formula; symmetry; theory; volume [A^3/atom]
MgAg2SnTe3Se; #8; r2SCAN meta-GGA; 32